Calculated properties

Calculations on Zn on Y's site in YAl3N4 (Cm) (an ordered alloy, with the pure elements as reservoirs) with r2SCAN with HSE06 band edges (remark: not checked against measurements) yield a formation energy with Fermi level in mid gap of 2.28 eV and a most stable charge with Fermi level in mid gap of -1 e.